{"formula": "an interstitial O2 molecule in amorphous In-Zn oxide (In:Zn = 1:1)", "case": "at a site beside a void where it rests at charge 0 as a triplet O2 molecule, with O bonded to In at 2.60 Å, and O bonded to Zn at 2.29 Å, Zn at 2.40 Å", "xc": "HISS", "remark": "a learned potential made the glass; not checked against measurements, and a related check on crystals missed; one site in one model; includes a lasting rearrangement of the glass", "effective correlation energy U [eV]": 1.01}
{"formula": "oxygen interstitial (O_i) in a-In-Ga-Zn-O with In:Ga:Zn = 3:2:1", "case": "at a site where it rests at charge 0 as a peroxide ion, with O bonded to Ga at 1.89 Å, Ga at 2.06 Å, and O bonded to Ga at 2.08 Å, In at 2.15 Å, In at 2.34 Å", "xc": "DD-PBE0", "remark": "a learned potential made the glass; not checked against measurements, and a related check on crystals missed; a single hole may be bound too weakly; one site in one model", "effective correlation energy U [eV]": -0.47}
{"formula": "oxygen interstitial (O_i) in a-In-Ga-Zn-O with In:Ga:Zn = 1:2:1", "case": "site geometry at q = 0: peroxide, O(1)–Ga 1.91, 2.11 Å, O(2)–Ga 1.95 Å, O(2)–Zn 2.03 Å", "xc": "HSE06 (relaxed in HSE06)", "remark": "a learned potential made the glass; not checked against measurements, and a related check on crystals missed; one site in one model; includes a lasting rearrangement of the glass", "effective correlation energy U [eV]": -1.07}
{"formula": "interstitial molecular O2 in low-density amorphous InGaZnO4 (ρ = 5.24 g/cm³)", "case": "adjacent to a void, where the charge 0 state is a triplet O2 molecule with no metal bound to either O", "xc": "DD-PBE0", "remark": "a learned potential made the glass; not checked against measurements, and a related check on crystals missed; one site in one model", "effective correlation energy U [eV]": -0.12}
{"formula": "interstitial H near the interface of Si3N4 on the polar faces of Al0.25Ga0.75N", "case": "5.4 Å into the amorphous Si3N4 from interface 2, the N face, (000-1), of Al0.25Ga0.75N against Si3N4, bonded to 1 N at charge +1, bonded to 1 Si at charge -1", "xc": "TASK", "remark": "one site in one model; includes a wider rearrangement of the stack; not converged with the cell's size; the same calculation in HSE06 missed its lab check", "effective correlation energy U (charge 0) [eV]": -2.44}
{"formula": "self-trapped holes (a peroxide at charge +2) in amorphous In-Ga-Zn oxide (In:Ga:Zn = 3:1:1)", "case": "on atoms within a few Å of an O site at the top of the valence band, originally bonded to Zn at 1.88 Å, Zn at 1.97 Å, In at 2.09 Å", "xc": "DD-PBE0", "remark": "a learned potential made the glass; not checked against measurements, and a related check on crystals missed; a single hole may be bound too weakly; one site in one model", "effective correlation energy U [eV]": -0.56}
{"formula": "N occupying the oxygen site in amorphous 1:1:4 In-Ga-Zn oxide", "case": "O site originally coordinated by four Zn atoms at 1.94, 1.99, 2.01 and 2.02 Å", "xc": "HSE06 (relaxed in HSE06)", "remark": "a learned potential made the glass; not checked against measurements, and a related check on crystals missed; one site in one model; may include the glass's own relaxation; includes a lasting rearrangement of the glass", "effective correlation energy U [eV]": 0.02}
{"formula": "O_i near the a-SiO2/a-InGaZnO4 interface", "case": "defect 6.2 Å deep in amorphous InGaZnO4 from interface 2, attached to 1 In, 1 O and 1 Zn when its charge is +2, to 2 Ga, 1 In and 1 Zn when it is -2", "xc": "TASK", "remark": "one site in one model; includes a wider rearrangement of the stack; the defect moves or rebonds away from this site; not converged with the cell's size; its depth differs with its charge; the same calculation in HSE06 missed its lab check", "effective correlation energy U (charge -1) [eV]": -0.36}
{"formula": "N on O's site in amorphous Ga-Zn oxide (Ga:Zn = 1:2)", "case": "at an O site originally bonded to Zn at 1.96 Å, Zn at 1.97 Å, Zn at 1.99 Å, Zn at 2.00 Å", "xc": "HSE06 (relaxed in HSE06)", "remark": "a learned potential made the glass; not checked against measurements, and a related check on crystals missed; one site in one model", "effective correlation energy U [eV]": 1.00}
{"formula": "a-In-Ga-O (In:Ga = 3:1) containing an O_i defect", "case": "at a site where it rests at charge 0 as a peroxide ion, with O bonded to In at 2.16 Å, In at 2.25 Å, In at 2.45 Å, and O bonded to Ga at 2.01 Å, In at 2.10 Å", "xc": "HSE06", "remark": "a learned potential made the glass; not checked against measurements, and a related check on crystals missed; a single hole may be bound too weakly; one site in one model; a lower form of another sort isn't counted", "effective correlation energy U [eV]": -1.49}
{"formula": "O-site N in amorphous In-Ga mixed oxide ([In]:[Ga] = 1:1)", "case": "at the oxygen site bound to gallium at 1.82 and 2.01 Å and to indium at 2.16 and 2.20 Å prior to defect formation", "xc": "HISS", "remark": "a learned potential made the glass; not checked against measurements, and a related check on crystals missed; a single hole may be bound too weakly; one site in one model; includes a lasting rearrangement of the glass", "effective correlation energy U [eV]": -0.77}
{"formula": "peroxo species hosting self-trapped holes (charge state +2) in amorphous In-Ga-Zn-O (cation composition 2:1:3)", "case": "localized within a few Å of an O site at the valence band maximum, originally coordinated by one Zn (1.93 Å) and two In (2.04, 2.07 Å)", "xc": "HSE06", "remark": "a learned potential made the glass; not checked against measurements, and a related check on crystals missed; a single hole may be bound too weakly; one site in one model", "effective correlation energy U [eV]": -0.26}